DFT results

A Zn atom (bonded to 4 O; 3.77 Å from the defect) at interstitial H (charge +1; as a hydroxyl; nearest metals Zn at 2.4 Å, In at 2.7 Å, In at 2.9 Å, Zn at 2.9 Å and In at 2.9 Å) in amorphous form of InGaZnO4 was studied in HSE06 on r2SCAN geometries (remark: such values missed their lab check; a learned potential made the glass; includes a lasting rearrangement of the glass), where its zinc-67 quadrupolar coupling C_Q equals 26.6 MHz.